Calculated properties

MACE-MPA-0 (machine-learned potential) predicts that C15 NbCr2 (biaxially strained by +1.5% in the (001) plane, cell otherwise fixed) has an energy difference ΔE with respect to the unstrained lattice of 8.881 meV per atom and a mean in-plane normal stress in the tension-positive convention of 6.618 GPa.

GGA-PBEsol predicts that ordered K0.5Rb1.5PdH2 in Amm2 (uniaxial strain ε = -2.4% along [010]) has an energy difference ΔE with respect to the unstrained lattice of 1.502 meV per atom and a uniaxial stress (tension positive) of -0.931 GPa.

PET-OMat-S (machine-learned potential) predicts that ordered Ga0.5Al0.5N in R3m (-1% (10-10) biaxial strain) has an energy difference ΔE with respect to the unstrained lattice of 2.745 meV per atom and a mean in-plane normal stress in the tension-positive convention of -3.965 GPa.

HSE gives TiAg3 in P63/mmc (+1% (0001) biaxial strain) (remark: doubtful) an energy difference ΔE with respect to the unstrained lattice of 1.923 meV per atom and a mean in-plane normal stress in the tension-positive convention of 1.762 GPa.

r²SCAN gives ordered Si0.5Ge0.5O2 in P1 (+1% (100) biaxial strain) an energy difference ΔE with respect to the unstrained lattice of 0.707 meV per atom and a mean in-plane normal stress in the tension-positive convention of 0.801 GPa.

PET-OMAD-S (machine-learned potential) gives ZnIn4N4S in R3m (+2% biaxial strain in the (0001) plane, other dimensions held) an energy difference ΔE with respect to the unstrained lattice of 10.95 meV per atom and a mean in-plane normal stress in the tension-positive convention of 5.182 GPa.

r²SCAN gives BN in F-43m (-1.2% uniaxial strain along [001]) an energy difference ΔE with respect to the unstrained lattice of 2.129 meV per atom and a uniaxial stress (tension positive) of -9.089 GPa.

r²SCAN predicts that WZ gallium(III) arsenide (-1.5% (11-20) biaxial strain) has an energy difference ΔE with respect to the unstrained lattice of 5.464 meV per atom and a mean in-plane normal stress in the tension-positive convention of -2.499 GPa.